Within transition-state theory on r2SCAN+rVV10, the reaction [C6H6N]* + MoCl5 → Cl* + [C6H6N]MoCl4 at a full inhibitor layer of aniline (bound by aniline + OH* → C6H6N* + H2O; 3.3 per nm²) on hydroxylated hexagonal La2O3(0001) slab with a surface OH concentration of 10.0 nm⁻² (1.20 nm² periodic slab, gas held at 10 Pa) (remark: not checked against measurements; from a constrained structure, not a true saddle; the adsorbed precursor is ionized, so this holds only at about one per cell; the constraint may raise the top; the slab has a lower form; the surface has many forms, and lower ones may exist; with estimated vibrations) is found to have an Arrhenius activation energy at 400 °C, relative to the adsorbed state of 0.32 eV, a log10 of the frequency factor for reaction of the adsorbed molecule in s⁻¹ at 400 °C of 11.2 and a log10 k_fwd (k_fwd in s⁻¹, adsorbed reactant) at 400 °C of 8.8. The reaction O-[C3H9Si]* + HfCl4 → O-HfCl3* + [C3H9Si]Cl at a full inhibitor layer of (dimethylamino)trimethylsilane (bound by SiMe3(NMe2) + H* → SiC3H9* + C2H7N; 3.4 per nm²) on Si(100)-(2×1), with one OH and one H on each dimer, and every OH on the same side of the row (1.18 nm² cell, gas at 10 Pa) was studied in transition-state theory on optB88-vdW//r2SCAN+rVV10 (remark: not checked against measurements; from a constrained structure, not a true saddle; with estimated vibrations), where its Arrhenius activation energy at 250 °C, relative to the adsorbed state equals 3.42 eV, its log10 k_fwd (k_fwd in s⁻¹, adsorbed reactant) at 250 °C equals -21.5 and its log10 of the reactive sticking coefficient at 250 °C equals -34.9. The reaction HfCl4 → HfCl3* + Cl* at a full inhibitor layer of pinacolborane (bound by HBpin → BC6H12O2* + ½ H2; 2.7 per nm²) on clean W(110) surface (1.48 nm² periodic slab, gas held at 10 Pa) was studied in transition-state theory on r2SCAN+rVV10 (remark: not checked against measurements; from a constrained structure, not a true saddle; the inhibitors move aside, over an unknown barrier; the top may be a constrained point on the way into the layer; with estimated vibrations), where its Arrhenius activation energy at 250 °C, relative to the adsorbed state equals 0.81 eV, its log10 of the frequency factor for reaction of the adsorbed molecule in s⁻¹ at 250 °C equals 11.6, its log10 k_fwd (k_fwd in s⁻¹, adsorbed reactant) at 250 °C equals 3.9, its common logarithm of the rate coefficient for the reverse process (per second) at 250 °C equals 3.8 and its base-10 logarithm of the per-site forward rate in s⁻¹ at 250 °C, assuming no reverse reaction equals -5.4. Within transition-state theory on optB88-vdW//r2SCAN+rVV10, the reaction [C4H9S]* + MoCl5 → Cl* + [C4H9S]MoCl4 at a full inhibitor layer of butanethiol (bound by BuSH → C4H9S* + ½ H2; 5.0 per nm²) on O-precovered Mo(110) (θ = 0.5 ML, threefold hollows, 2×1 structure) (1.82 nm² periodic slab, gas held at 10 Pa) (remark: not checked against measurements; an unconfirmed saddle; each molecule is taken to wait as the bound ion; the adsorbed precursor is ionized, so this holds only at about one per cell; with estimated vibrations) is found to have an Arrhenius activation energy at 400 °C, relative to the adsorbed state of 1.70 eV and a log10 k_fwd (k_fwd in s⁻¹, adsorbed reactant) at 400 °C of -0.3. The reaction Ru(tmm)(CO)3 → C7H5O3Ru* + H* (by C-H scission; Ru(tmm)(CO)3 = tricarbonyl(trimethylenemethane)ruthenium) at a full inhibitor layer of (dimethylamino)trimethylsilane (bound by SiMe3(NMe2) → SiC5H14N* + ½ H2; 2.0 per nm²) on clean Rh(111) surface (0.99 nm² periodic slab, gas held at 10 Pa) was studied in transition-state theory on optB88-vdW//r2SCAN+rVV10 (remark: not checked against measurements; its electronic state is in doubt; r2SCAN+rVV10's magnetism here may be an artefact; with estimated vibrations), where its Arrhenius activation energy at 250 °C, relative to the adsorbed state equals 1.08 eV, its log10 k_fwd (k_fwd in s⁻¹, adsorbed reactant) at 250 °C equals 1.0, its common logarithm of the rate coefficient for the reverse process (per second) at 250 °C equals 7.9 and its log10 of the reactive sticking coefficient at 250 °C equals -8.8. Within transition-state theory on ωB97M-V//r2SCAN+rVV10, the reaction [C7H5O2]* + Ru(tmm)(CO)3 → [C7H5O2]Ru(tmm)(CO)2* + CO (Ru(tmm)(CO)3 = tricarbonyl(trimethylenemethane)ruthenium) at a full inhibitor layer of benzoic acid (bound by PhCOOH + OH* → C7H5O2* + H2O; 3.4 per nm²) on amorphous SiO2 with 4.1 OH per nm² (1.45 nm² cell, gas at 10 Pa) (remark: not checked against measurements; one patch of a glass that a learned potential made; the slab has a lower form; with estimated vibrations) is found to have an Arrhenius activation energy at 250 °C, relative to the adsorbed state of 1.82 eV, a log10 k_fwd (k_fwd in s⁻¹, adsorbed reactant) at 250 °C of -5.6, a common logarithm of the rate coefficient for the reverse process (per second) at 250 °C of 7.7 and a log10 of the reactive sticking coefficient at 250 °C of -17.5. Within transition-state theory on r2SCAN+rVV10, the reaction Mo(CO)6 → Mo(CO)5* + CO on chlorinated m-HfO2(-111) (2.3 terminal Cl/nm², 6.9 bridging Cl/nm²) (1.31 nm² periodic slab, gas held at 10 Pa) (remark: this method missed its lab check on sticking probabilities; includes the strain of a crowded layer) is found to have an Arrhenius activation energy at 250 °C, relative to the adsorbed state of 1.47 eV, a log10 of the frequency factor for reaction of the adsorbed molecule in s⁻¹ at 250 °C of 14.0, a log10 k_fwd (k_fwd in s⁻¹, adsorbed reactant) at 250 °C of -0.2, a common logarithm of the rate coefficient for the reverse process (per second) at 250 °C of 7.7 and a log10 of the reactive sticking coefficient at 250 °C of -13.3. The reaction O-H* + CoCp(CO)2 → O-Co(CO)2* + CpH (CoCp(CO)2 = dicarbonyl(cyclopentadienyl)cobalt) on TiN(111) covered by a complete O layer continuing the N sublattice, with H on one third of the O atoms (0.93 nm² periodic slab, gas held at 10 Pa) was studied in transition-state theory on optB88-vdW//r2SCAN+rVV10 (remark: r2SCAN+rVV10 missed its lab check on sticking probabilities; a structure isn't fully relaxed; an approximate top, which may be no true saddle; its electronic state is in doubt; the path was followed in a higher electronic state), where its Arrhenius activation energy at 250 °C, relative to the adsorbed state equals 0.99 eV, its log10 k_fwd (k_fwd in s⁻¹, adsorbed reactant) at 250 °C equals 4.6, its common logarithm of the rate coefficient for the reverse process (per second) at 250 °C equals 11.0 and its log10 of the reactive sticking coefficient at 250 °C equals -6.2. The reaction Ru(EtCp)2 → C14H17Ru* + H* (by C-H scission; Ru(EtCp)2 = bis(ethylcyclopentadienyl)ruthenium) at a full inhibitor layer of butyltrihydroxysilane (bound by Si(nBu)(OH)3 → SiC4H11O3* + ½ H2; 5.1 per nm²) on clean Ru(0001) surface (1.57 nm² periodic slab, gas held at 10 Pa) was studied in transition-state theory on rev-vdW-DF2//r2SCAN+rVV10 (remark: not checked against measurements; from a constrained structure, not a true saddle; with estimated vibrations), where its Arrhenius activation energy at 250 °C, relative to the adsorbed state equals 4.93 eV, its log10 k_fwd (k_fwd in s⁻¹, adsorbed reactant) at 250 °C equals -34.7 and its log10 of the reactive sticking coefficient at 250 °C equals -48.3. Within transition-state theory on optB88-vdW//r2SCAN+rVV10, the reaction Ru(EtCp)(dmpd) → C14H19Ru* + H* (by C-H scission; Ru(EtCp)(dmpd) = (2,4-dimethylpentadienyl)(ethylcyclopentadienyl)ruthenium) at a full inhibitor layer of acetylacetone (enol) (bound by Hacac → C5H7O2* + ½ H2; 2.7 per nm²), less one molecule per cell, on clean Cu(111) surface (1.48 nm² periodic slab, gas held at 10 Pa) (remark: not checked against measurements; the inhibitors move aside, over an unknown barrier; with estimated vibrations) is found to have an Arrhenius activation energy at 250 °C, relative to the adsorbed state of 1.57 eV, a log10 k_fwd (k_fwd in s⁻¹, adsorbed reactant) at 250 °C of -1.1, a common logarithm of the rate coefficient for the reverse process (per second) at 250 °C of 6.0 and a log10 of the reactive sticking coefficient at 250 °C of -8.5. The reaction Ru(dmbd)(CO)2* + H2 → Ru(dmbd)(CO)2(H2) (which leaves the surface) on wurtzite CoO(0001) with 5.7 bridging OH per nm² (a model of cobalt's native oxide), carrying the product of Ru(dmbd)(CO)3 → Ru(dmbd)(CO)2* + CO (1.40 nm² periodic slab, gas held at 10 Pa) was studied in transition-state theory on r2SCAN+rVV10 (remark: not checked against measurements), where its Arrhenius activation energy at 250 °C, relative to the adsorbed state equals 1.13 eV, its log10 of the frequency factor for reaction of the adsorbed molecule in s⁻¹ at 250 °C equals 11.5, its log10 k_fwd (k_fwd in s⁻¹, adsorbed reactant) at 250 °C equals 0.6 and its log10 of the reactive sticking coefficient at 250 °C equals -12.4. Within transition-state theory on r2SCAN+rVV10, the reaction Ru(dmbd)(CO)3 → Ru(dmbd)(CO)2* + CO (Ru(dmbd)(CO)3 = tricarbonyl(2,3-dimethylbutadiene)ruthenium) on (0001)-oriented 4H-SiC whose topmost Si atoms each carry one chemisorbed H (0.98 nm² periodic slab, gas held at 10 Pa) (remark: this method missed its lab check on sticking probabilities; on the hexagonally stacked one of this polytype's two terraces) is found to have an Arrhenius activation energy at 250 °C, relative to the adsorbed state of 1.74 eV, a log10 of the frequency factor for reaction of the adsorbed molecule in s⁻¹ at 250 °C of 13.6, a log10 k_fwd (k_fwd in s⁻¹, adsorbed reactant) at 250 °C of -3.1, a common logarithm of the rate coefficient for the reverse process (per second) at 250 °C of 10.0 and a log10 of the reactive sticking coefficient at 250 °C of -17.5.